Simulation summary

tetragonal Br₂Ca₃Cu₂O₄ (space group I4/mmm) by r2SCAN+U+rVV10 → ΔHf -2.2 eV per atom
tetragonal AgCl₂F₂Rb₂ (space group I4/mmm) by r²SCAN → Ag 4d contribution to N(EF) in states per eV per Ag atom 0.42, Cl 3p contribution to N(EF) in states per eV per Cl atom 0.10, F 2p contribution to N(EF) in states per eV per F atom 0.11
HfTiCu4 (space group Cmmm) by r²SCAN → average titanium spin moment with its induced spin polarisation included 1.01 μB
monoclinic GeS₂Sr (space group C2/m) by r2SCAN+SOC → spin splitting of the valence band 0.00 meV, linear-in-k valence-band spin-splitting parameter 0.00 eV Å, conduction-band spin splitting Δc 0.00 meV, spin-splitting coefficient αCB 0.00 eV Å